Computed values

NbBe₂N₃ in No. 178 by r²SCAN => energy of formation -1.13 eV/atom
VNbO₄ in No. 30 by r2SCAN+rVV10 => energy of formation -2.86 eV/atom
Ag2FeO4 in Pnma by r2SCAN+U => energy of formation -0.54 eV/atom
FeTlCl₄ in No. 40 by PBE => energy of formation -0.96 eV/atom